Within r2SCAN, a sheet of Ga4SeS3 (+1.6% uniaxial strain in its plane, at right angles to a shortest lattice vector) is found to have an in-plane strain perpendicular to the loading direction of -0.360 %.
Within PBEsol, Al2Ga2N3Sb [#6] is found to have a volume of 15.5 Å³/atom.